DFT results

Within r²SCAN+rVV10, alpha-tungsten hexachloride is found to have a W 5d electron count per atom (filled states) of 4.2, a Cl 3p electron count per atom (filled states) of 5.2 and a DOS-weighted average of E − E$_{VBM}$ over occupied Cl 3p states of -1.71 eV.